Computed values

[PET-OMat-S+D3(BJ) (machine-learned potential)] K4H4TeSSe2 (Cm): isotropic shear modulus μ (Hill approximation) = 5.80 GPa, Hill Young's modulus E_H = 15.30 GPa, ν_H = 0.318, v_L (polycrystal) = 2.880 km s⁻¹, transverse acoustic velocity v_T in polycrystalline form = 1.488 km s⁻¹, Debye temperature from elastic constants = 169.1 K
[PBEsol] La2Ag2SbP (No. 187) (remark: without LO-TO splitting): highest-frequency Γ mode without LO–TO splitting = 223 1/cm
[HSE06] ordered PbS0.8Se0.2 (No. 166): volume per atom = 27 Å3/atom
[PBEsol] NaAgHgGeSSe3 (No. 1), +2% equibiaxial strain in (010), other strain components zero (remark: without LO-TO splitting): highest-frequency Γ mode without LO–TO splitting = 342 1/cm
[PBEsol] GeZr2O6 (No. 8): volume per atom = 12 Å3/atom
[HSE06] Sc2AlN3 (No. 139): cell parameter a = 3.111 angstrom, unit-cell parameter c = 12.99 angstrom, ρ_calc = 4.199 g/cc, average nearest-neighbor distance ⟨d_NN⟩ = 2.085 angstrom, minimum first-shell distance around Sc = 2.106 angstrom, maximum distance from Sc to its first-shell neighbors = 2.325 angstrom
[HSE06] Pb2CuO4 (No. 139) (remark: without LO-TO splitting): highest-frequency Γ mode without LO–TO splitting = 573 1/cm
[LDA] Zr2ZnIn (Cmmm): volume per atom = 19 Å3/atom
[AM05] InAl3As4 (P3m1): volume per atom = 24 Å3/atom
[r2SCAN] CaNiRuGe2 (No. 119): ρλ along the c-axis = 14.79 10⁻¹⁶ Ω m²
[MACE-MPA-0 (machine-learned potential)] ordered Cd0.2Zn0.8O (No. 160) (remark: without LO-TO splitting): highest-frequency Γ mode without LO–TO splitting = 547 1/cm
[r2SCAN] BaHfTe3 (No. 167): E_f = -1.3 eV per atom